[r2SCAN+rVV10] clean TiN(100) surface after uptake of 16.8 O atoms/nm², surface unit cell of 0.71 nm² (remark: a rebuilt layer, which a real surface needn't reach; the slab may be too thin): mean net atomic charge (Bader) before modification, surface Ti that gains 1 added O neighbors = 1.78 e, mean Bader charge of surface Ti bonded to 1 added O, after modification = 1.99 e, average backbond length to N before the modification for surface Ti bound to 1 of the added O (intact backbonds only) = 2.111 Å, average length of the unbroken Ti–N back bonds after surface modification, for surface Ti atoms with 1 added O attached = 2.124 Å
[B2GP-PLYP-D3(BJ)//ωB97X-D3(BJ)] gas-phase dissociative ionization e⁻ + MoCl4(NCMe) → MoCl4⁺ + MeCN + 2 e⁻, NCMe: acetonitrile (remark: not checked against measurements): thermodynamic threshold energy at 0 K = 9.48 eV
[harmonic transition-state theory on optB88-vdW//rev-vdW-DF2] surface reaction cyclo[C(CHC)CHCHCHCH](ads) → cyclo[C(CHC)CCHCHCH](ads) + H(ads) on Ir(111) (remark: the same calculation in rev-vdW-DF2 missed its lab check on barriers): 200 °C forward rate constant, log10(k/s⁻¹) = 1.5, 300 °C forward rate constant, log10(k/s⁻¹) = 3.6, 400 °C forward rate constant, log10(k/s⁻¹) = 5.0, log₁₀(k_−1/s⁻¹), reverse step, per site with θ = 1 for each reacting adsorbate, T = 300 °C = 7.7
[hybrid DFT (HSE06)] Al₇BN₈ (space group #8), oxygen at the nitrogen position, ordered alloy, substitution at a 2a site surrounded by 1 boron and 3 aluminum atoms, on average 1.83 Å away (remark: this charge state isn't settled): minimum O–Al interatomic distance in charge state +1 = 1.82 Å, Δr(O) from the lattice site, q = +1 = 0.49 Å, minimum O–Al interatomic distance in charge state -1 = 1.81 Å, Δr(O) from the lattice site, q = -1 = 0.51 Å
[transition-state theory on r2SCAN+rVV10] bare tungsten(110), reaction MoCp2H2 → MoH(C5H5)2* + H* (MoCp2H2 = bis(cyclopentadienyl)dihydridomolybdenum) at a full inhibitor layer of (dimethylamino)trimethylsilane (bound by SiMe3(NMe2) → SiC5H14N* + ½ H2; 2.0 per nm²), in-plane cell area 1.48 nm², pressure of the gas 10 Pa (remark: not checked against measurements; from a constrained structure, not a true saddle; the inhibitors move aside, over an unknown barrier; the top may be a constrained point on the way into the layer; with estimated vibrations): Arrhenius activation energy for reaction from the adsorbed state (250 °C) = 1.05 eV, log10 of the prefactor of the reaction from the adsorbed state in s⁻¹ at 250 °C = 12.1, log10 of the forward rate constant from the adsorbed state (s⁻¹) at 250 °C = 2.0, log10 of the reverse rate constant in s⁻¹ at 250 °C = -2.9, lg of the reactive collision probability at the surface at 250 °C = -10.2
[r2SCAN-D4//ωB97X-D3(BJ)] gas-phase ion-pair formation e⁻ + AsMe2Ph → AsMePh⁺ + CH3⁻ + e⁻ (remark: not checked against measurements): thermodynamic threshold energy at 0 K = 9.76 eV
[r2SCAN with HSE06 band edges + a polaron self-interaction correction] α-Al2O3 (space group R-3c), Sr on Al's site, in the growth that favours it most, with chemical potentials relative to the elements of -5.92 eV for Sr and -6.62 eV for Al (remark: not converged with the cell's size; not checked against measurements): formation energy at the VBM for charge state 0 = 5.86 eV
[transition-state theory on ωB97M-V//PBE0-D3(BJ)] gas-phase reaction SiH3(SH) → SiH2 + H2S (remark: not checked against measurements; the saddle lies below the separated products): base-10 logarithm of the high-pressure limiting rate constant (in s⁻¹) at 200 °C = -15.6, base-10 logarithm of the high-pressure limiting rate constant (in s⁻¹) at 300 °C = -10.4, base-10 logarithm of the high-pressure limiting rate constant (in s⁻¹) at 400 °C = -6.8